| compound | symmetry | method | result |
|---|---|---|---|
| orthorhombic La₂Au₃Ga₅ | Ibam | r²SCAN | unscreened plasma energy of free electrons 4.01 eV; least unscreened plasma energy over polarisations 3.63 eV; lowest plasmon 13.34 eV; plasmonic quality −ε1/ε2 at 633 nm 0.08; sunlight absorbed by an opaque piece 40 %; daylight through a 10 nm film 26 % |
| orthorhombic SrMgPdZn₂ | Imm2 | r²SCAN | unscreened plasma energy of free electrons 5.38 eV; least unscreened plasma energy over polarisations 4.88 eV; lowest plasmon 10.32 eV; plasmonic quality −ε1/ε2 at 633 nm 1.6; sunlight absorbed by an opaque piece 24 %; daylight through a 10 nm film 37 % |
| 312 MAX phase Hf₃SnC₂ | - | r²SCAN | unscreened plasma energy of free electrons 4.66 eV; least unscreened plasma energy over polarisations 3.98 eV; lowest plasmon 19.38 eV; plasmonic quality −ε1/ε2 at 633 nm 0.00; sunlight absorbed by an opaque piece 46 %; daylight through a 10 nm film 28 % |
| hexagonal Nb₂VCo₃ | P6₃/mmc | r²SCAN | unscreened plasma energy of free electrons 2.82 eV; lowest plasmon 9.70 eV; sunlight absorbed by an opaque piece 36 %; daylight through a 10 nm film 12 %; mean interband ε2 from 800 to 2500 nm 58 |
| tetragonal ZrNi₅Al₄ | P4/mmm | r²SCAN | unscreened plasma energy of free electrons 6.18 eV; least unscreened plasma energy over polarisations 4.94 eV; lowest plasmon 17.84 eV; plasmonic quality −ε1/ε2 at 633 nm 0.12; sunlight absorbed by an opaque piece 39 %; daylight through a 10 nm film 39 % |
| LaMgCuGa | F-43m | r²SCAN | unscreened plasma energy of free electrons 4.93 eV; lowest plasmon 12.39 eV; interband onset 0.31 eV; plasmonic quality −ε1/ε2 at 633 nm 0.38; sunlight absorbed by an opaque piece 41 %; daylight through a 10 nm film 25 % |
| SrGeBi | Cmcm | r2SCAN+rVV10 | unscreened plasma energy of free electrons 3.78 eV; least unscreened plasma energy over polarisations 2.72 eV; lowest plasmon 12.35 eV; plasmonic quality −ε1/ε2 at 633 nm 0.29; sunlight absorbed by an opaque piece 42 %; daylight through a 10 nm film 38 % |
| tetragonal Ru₂SiB₂ | I4/mmm | r²SCAN | unscreened plasma energy of free electrons 2.43 eV; least unscreened plasma energy over polarisations 2.22 eV; sunlight absorbed by an opaque piece 57 %; daylight through a 10 nm film 29 %; mean interband ε2 from 800 to 2500 nm 13 |
| tetragonal Mg₄Ag₁₅Al | P4/mmm | r²SCAN | unscreened plasma energy of free electrons 7.92 eV; least unscreened plasma energy over polarisations 7.80 eV; lowest plasmon 7.32 eV; plasmonic quality −ε1/ε2 at 633 nm 8.7; sunlight absorbed by an opaque piece 14 %; daylight through a 10 nm film 58 % |
| Zr6IrIn | R-3 | r²SCAN | unscreened plasma energy of free electrons 3.11 eV; least unscreened plasma energy over polarisations 2.79 eV; lowest plasmon 15.87 eV; plasmonic quality −ε1/ε2 at 633 nm 0.18; sunlight absorbed by an opaque piece 39 %; daylight through a 10 nm film 21 % |
| orthorhombic Hf₂ZrNi₂AuZn₃ | Amm2 | r²SCAN | unscreened plasma energy of free electrons 3.62 eV; least unscreened plasma energy over polarisations 2.42 eV; lowest plasmon 14.14 eV; sunlight absorbed by an opaque piece 43 %; daylight through a 10 nm film 15 %; width of hyperbolic range 0.00 eV |
| tetragonal La₂Ni₃AgSb₄ | P4̄m2 | r²SCAN | unscreened plasma energy of free electrons 3.16 eV; least unscreened plasma energy over polarisations 2.76 eV; lowest plasmon 14.33 eV; sunlight absorbed by an opaque piece 47 %; daylight through a 10 nm film 28 %; width of hyperbolic range 0.00 eV |
| tetragonal Rh₄ZnIn₃ | P4/mmm | r²SCAN | unscreened plasma energy of free electrons 4.49 eV; least unscreened plasma energy over polarisations 4.18 eV; lowest plasmon 12.96 eV; sunlight absorbed by an opaque piece 45 %; daylight through a 10 nm film 26 %; width of hyperbolic range 0.00 eV |
| cubic SrCaMgZn | F4̄3m | r²SCAN | unscreened plasma energy of free electrons 4.78 eV; lowest plasmon 9.17 eV; plasmonic quality −ε1/ε2 at 633 nm 0.45; sunlight absorbed by an opaque piece 33 %; daylight through a 10 nm film 37 %; mean interband ε2 from 800 to 2500 nm 15 |
| tetragonal LuOs₂Si₂ | I4/mmm | r²SCAN | unscreened plasma energy of free electrons 4.75 eV; least unscreened plasma energy over polarisations 4.48 eV; lowest plasmon 21.49 eV; plasmonic quality −ε1/ε2 at 633 nm 0.08; sunlight absorbed by an opaque piece 47 %; daylight through a 10 nm film 47 % |
| rhombohedral Mg₄Zn₂Al | R3̄m | r²SCAN | unscreened plasma energy of free electrons 6.76 eV; least unscreened plasma energy over polarisations 6.37 eV; lowest plasmon 11.80 eV; plasmonic quality −ε1/ε2 at 633 nm 1.2; sunlight absorbed by an opaque piece 20 %; daylight through a 10 nm film 16 % |